[optB88-vdW] HfTiSn2 (P4/mmm): min. optical phonon freq. at Γ (imag. as negative) = 79.66 cm^-1
[PBEsol] monoclinic ordered CdSiP1.5Sb0.5 (C2, no. 5) (remark: doubtful): static k value = 15
[OFR2] BaPt2As (I-42d), -3% uniaxial strain along [110], other dimensions held (remark: doubtful): strain energy per atom = 7.575 meV/atom
[SevenNet-l3i5 (machine-learned potential)] rhombohedral strontium zinc oxide (R-3m, no. 166) (remark: without LO-TO splitting): top zone-centre optical mode = 780 cm^-1
[MACE-MPA-0 (machine-learned potential)] ReAg8 (I4/mmm): volume = 18 Å^3/atom
[HSE06] orthorhombic MgRhCuZn (Pmmm, no. 47): formation enthalpy = -0.4 eV atom⁻¹
[r²SCAN] trigonal SrLaAu2Ga2 (P-3m1, no. 164): density of states within about 0.2 eV of the Fermi energy = 0.774 states/eV per atom
[r²SCAN] rhombohedral ordered Ga0.75Al0.25As0.5Sb0.5 (R3m, no. 160), uniaxial [1-100] strain of +2%: min. optical phonon freq. at Γ (imag. as negative) = 41.86 cm^-1
[RS-DDH] rhombohedral CS14 (R-3m, no. 166), P = 1.5 GPa: calculated E_gap = 3.9 eV
[BEEF-vdW] NbZn2Ga (P4/mmm), -2.25% uniaxial strain along [100], other dimensions held: density of states within about 0.2 eV of the Fermi energy = 0.224 states/eV per atom, mean Fermi velocity ⟨vF⟩ = 7.136 10⁵ m/s, strain energy per atom = 6.093 meV/atom, uniaxial tensile stress (negative in compression) = -5.146 GPa
[r²SCAN] monoclinic ordered Sc0.25In0.25Al0.5N (C2/m, no. 12): minimum first-shell distance around N = 2.063 Å, maximum first-shell N–neighbour separation r_max = 2.270 Å
[TASK] Cu3Au-type NbIr3, biaxial ε∥ = +0.75%, (001) plane: calculated E_gap = 0.0 eV
[HSE06] Zn2SSe (P-4m2), at 3 GPa: calculated lowest direct bandgap = 2.863 eV
[HISS] monoclinic CaClI (C2/m, no. 12), ε = +3% along [001], all other strain components zero: calculated E_gap = 5.8 eV
[MN12-SX] tetragonal Sr2Ca2Bi2S (I4/mmm, no. 139), uniaxial [001] strain of -4.5%: calculated E_gap = 1.3 eV
[SCAN] tetragonal Hf2MoIn (P4/mmm, no. 123), P = 2 GPa: volume = 19 Å^3/atom